* Ga-doped m-ZrO₂ (P21/c), 12.5 cat% Ga, with 3.12% compensating O vacancies, Zr₂₈Ga₄O₆₂ SQS supercell, one configuration, matched to the polar phase's (001) plane at 0% biaxial strain, own lowest-energy orientation: PBEsol (remark: not checked against measurements) shortest edge length of the pseudo-cubic unit cell 5.036 Å, length of the middle pseudocubic axis 5.236 Å, long-axis lattice parameter of the pseudocubic cell 5.249 Å
* Ca-doped m-HfO₂ (P21/c), 3.12 cat% Ca, with 1.56% compensating O vacancies, stress-free, Hf₃₁CaO₆₃ SQS supercell, one configuration: HSE06 (remark: not checked against measurements) shortest edge length of the pseudo-cubic unit cell 5.137 Å, length of the middle pseudocubic axis 5.180 Å, long-axis lattice parameter of the pseudocubic cell 5.310 Å
* monoclinic (P21/c) Hf0.5Zr0.5O2 with Ba on 3.12% of the cation sites and compensating vacancies on 1.56% of the O sites, clamped to the polar phase's (001) plane at 0% biaxial strain, in its own lowest orientation, one quasi-random Zr16Hf15BaO63 cell: r2SCAN (remark: not checked against measurements) shortest edge length of the pseudo-cubic unit cell 5.054 Å, length of the middle pseudocubic axis 5.288 Å, long-axis lattice parameter of the pseudocubic cell 5.302 Å
* t-phase HfO₂ (P42/nmc) with 6.25% Sc (cation-site basis) and 1.56% compensating O vacancies (O-site basis), Hf₃₀Sc₂O₆₃ SQS supercell, one configuration, matched to the polar phase's (001) plane at -1% biaxial strain, own lowest-energy orientation: r2SCAN (remark: not checked against measurements) shortest edge length of the pseudo-cubic unit cell 4.980 Å, length of the middle pseudocubic axis 5.079 Å, long-axis lattice parameter of the pseudocubic cell 5.188 Å